DFT results

MnGa2TeO8 in Cmmm, at 300 K | r²SCAN+U | frequency below which heat is carried (50%): 100 cm-1 | frequency below which heat is carried (90%): 247 cm-1
AlScCa₂S₅ in Cmc2₁, 600 K | r²SCAN | frequency below which heat is carried (50%): 82 cm-1 | frequency below which heat is carried (90%): 265 cm-1
Sr2CaMoO6 in P21/c, at 300 K | r²SCAN | frequency below which heat is carried (50%): 53 cm-1 | frequency below which heat is carried (90%): 222 cm-1
NdBO₃ in Pnma, 600 K | r²SCAN | frequency below which heat is carried (50%): 68 cm-1 | frequency below which heat is carried (90%): 307 cm-1
Ca₂GeO₄ in Fddd, 300 K | r²SCAN | frequency below which heat is carried (50%): 74 cm-1 | frequency below which heat is carried (90%): 195 cm-1
double perovskite NbScCa₂O₆, 600 K | r²SCAN | frequency below which heat is carried (50%): 85 cm-1 | frequency below which heat is carried (90%): 287 cm-1
CoZnMgF₆ in P3̄1c, 300 K | r²SCAN+U | frequency below which heat is carried (50%): 73 cm-1 | frequency below which heat is carried (90%): 224 cm-1
MnCa₂N₃ in C2/c, 300 K | r²SCAN | frequency below which heat is carried (50%): 85 cm-1 | frequency below which heat is carried (90%): 310 cm-1
fersmite (Nb₂CaO₆), 600 K | r²SCAN | frequency below which heat is carried (50%): 70 cm-1 | frequency below which heat is carried (90%): 304 cm-1
ZnPtTeO6 in P42nm, at 600 K | r²SCAN | frequency below which heat is carried (50%): 80 cm-1 | frequency below which heat is carried (90%): 192 cm-1
Al₂CaSr₂P₄ in C2/m, 300 K | r²SCAN | frequency below which heat is carried (50%): 65 cm-1 | frequency below which heat is carried (90%): 203 cm-1
HfSrGeO₅ in C2/c, 300 K | r²SCAN | frequency below which heat is carried (50%): 75 cm-1 | frequency below which heat is carried (90%): 385 cm-1